First-principles data

DFT-r2SCAN run on Fe at the Mo(110)/α-quartz SiO₂(0001) coincidence interface with O-terminated SiO₂, one solute atom per 1.19 nm², matched at 17:6 surface cells, rotated by 4.7°, SiO2 strained by -0.9% and -4.3% (remark: not checked against measurements; an idealized interface, with no sites tried inside the SiO2; the partner has distorted; the conductor would break within itself first; the fracture surfaces are metastable; the bare oxygen-rich face may have a lower form) finished: free-surface segregation energy from a substitutional site in bulk Mo (negative if bound) (solute on the Mo fracture surface) = -0.59 eV
r²SCAN on HSE06 geometries run on alpha-quartz SiO₂ in P3₂21, trigonal, complex formed by an interstitial Cu atom and substitutional Sn on the Si site (Cuᵢ–Sn_Si), charge +2, spin 1/2, about C1 symmetry, nucleus: Cu with 4 O at 1.87 to 2.22 Å, part of the defect and with the most spin (remark: not checked against measurements) finished: quadrupole coupling eQVzz/h of ⁶³Cu = -67.6 MHz
DFT-r2SCAN run on molybdenum interstitial in amorphous Al₃O₃N, charge +4, mean over cells' lowest sites (remark: this method missed its lab check; a learned potential made the glass) finished: distance from Mo to its nearest atom = 1.90 Å
r²SCAN+rVV10 run on SiH2(NHtBu)2 adsorbed on a free monolayer of WSe2, coverage 0.66 per nm², intact finished: deformation energy of the surface = 0.00 eV, deformation energy of the adsorbate = 0.02 eV, interaction energy of the deformed adsorbate and surface = -0.66 eV, nonlocal dispersion term of the adsorption energy = -0.53 eV
RPBE on r²SCAN geometries run on RhAl in Pm3̄m, cubic, vacancy-mediated Zr diffusion, on Rh's site, paired with a vacancy of Rh, rich limits set by the pure elements or spontaneous vacancies, ignoring other compounds (remark: the same calculation in r2SCAN missed its lab check; may not be converged with the cell's size; an upper bound; diffusion in real samples may be far faster) finished: activation energy of diffusion with equilibrium vacancies (Rh-rich) = 4.71 eV, activation energy of diffusion with equilibrium vacancies (Al-rich) = 3.12 eV
DFT (LDA) run on wurtzite AlN:Mg,Hf (25 cation% Mg, 25 cation% Hf, dopants filling adjacent basal cation planes sequentially), stress-free, Al24Mg12Hf12N48 cell (remark: not checked against measurements) finished: lattice constant a = 3.242 Å, lattice constant c = 5.187 Å
PBEsol on HSE06 geometries run on o-HfO₂ in Pca2₁, orthorhombic, complex formed by an interstitial H atom and substitutional Al on the Hf site (Hᵢ–Al_Hf), charge +1, spin 1/2, about C1 symmetry, nucleus: Hf with 7 O at 2.04 to 2.23 Å, 2.04 Å from the atom with the most spin (remark: a lower, rearranged state exists; the electron may be partly the host's own) finished: net spin on the atom (in its Voronoi cell) = -0.011 electrons
DFT-HSE06 run on α-Sb₂Te₃, substitutional I on the Te site (ITe), on the 6c site with 3 Sb neighbours at a mean 3.00 Å, with the pure elements as reservoirs (remark: an unsure finite-size correction; not checked against measurements) finished: formation energy with Fermi level in mid gap = 0.06 eV, formation energy with Fermi level at valence band top (charge +1) = -0.17 eV